Q: What does r²SCAN give for AlCo₂GaMn₂Ti₂ (space group P4̄m2) (remark: doubtful)?
A: The net spin moment is 1.07 μB per atom.

Q: What does HSE give for Al₂CoO₈S (space group Cmmm) ((001)-plane biaxial strain: +1.6%)?
A: The net spin moment is 0.08 μB per atom.

Q: What does r2SCAN-L give for Ti2Co (space group I4/mmm) (-1.2% uniaxial strain along [110])?
A: The net spin moment is 0.15 μB per atom.

Q: What does GGA-PBEsol give for Mn₃Se₆V (space group R3̄) ((0001)-plane biaxial strain: +1.6%)?
A: The net spin moment is 0.98 μB per atom.

Task: estimate the GGA-PBEsol result for CuNi₃ (space group Pmmn).
Answer: net spin moment 0.37 μB per atom

Task: estimate the GGA-PBEsol result for CoFeMn₂ (space group Pmmm) (using the FeCoPt₂ cell parameters) (remark: doubtful).
Answer: net spin moment 2.58 μB per atom

Task: estimate the LDA (VWN) result for CaMn₂Sb₂ (space group P3̄m1) ((0001)-plane biaxial strain: +1%) (remark: not the ground state).
Answer: net spin moment 1.14 μB per atom

Task: estimate the r2SCAN+SOC result for Cr₂GdGe₂ (space group I4/mmm).
Answer: net spin moment 1.41 μB per atom

Q: What does revTPSS give for AlFe₇ (space group Fm3̄m)?
A: The net spin moment is 2.21 μB per atom.

Q: What does HSE give for IrSbU (space group F4̄3m)?
A: The net spin moment is 0.67 μB per atom.

Q: What does HSE give for AuCoNa₂O₄ (space group Pm) (at 2 gigapascals)?
A: The net spin moment is 0.00 μB per atom.

Q: What does MS0 give for I₃Np (space group P6₃/m)?
A: The net spin moment is 1.00 μB per atom.

Task: estimate the MS-B86bl result for BrErSe (space group Pmmn) (remark: not the ground state).
Answer: net spin moment 1.00 μB per atom

Q: What does HSE give for NiPd₅ (space group C2/m) (using the Pd₅Au cell parameters)?
A: The net spin moment is 0.47 μB per atom.

Task: estimate the GGA-PBEsol result for CrCsSe₂ (space group R3̄m).
Answer: net spin moment 0.75 μB per atom

Q: What does PBE+U give for Li6NiOF6 (space group I4/mmm)?
A: The net spin moment is 0.00 μB per atom.

Task: estimate the GGA-PBEsol result for BaCoBi2 (space group Cmcm) (spins alternating (001) planes).
Answer: net spin moment 0.00 μB per atom

Q: What does r²SCAN give for FeMn (space group Cmmm) ((010)-plane biaxial strain: -2.4%) (remark: doubtful: it relaxed to a cell whose proportions differ from the given one's by over 8%)?
A: The net spin moment is 3.17 μB per atom.

Q: What does CAM-B3LYP give for Cl₆FeKY (space group P312)?
A: The net spin moment is 0.44 μB per atom.

Task: estimate the MS0 result for In₅ScTi₄ (space group P4/mmm).
Answer: net spin moment 0.06 μB per atom

Q: What does r²SCAN give for CoPdPt₂ (space group P4/mmm) (parallel spins)?
A: The net spin moment is 0.80 μB per atom.

Q: What does LDA (VWN) give for CrMn2Pt (space group Fm-3m) (remark: doubtful)?
A: The net spin moment is 1.25 μB per atom.

Task: estimate the mBEEF result for Co3Ni (space group Pm-3m) (at 8 GPa) (remark: doubtful: the cells may be in different spin or electronic states, so their differences needn't come from the stated change).
Answer: net spin moment 1.55 μB per atom

Q: What does r²SCAN give for Ti2CrIr2CuGa2 (space group P-4m2)?
A: The net spin moment is 0.22 μB per atom.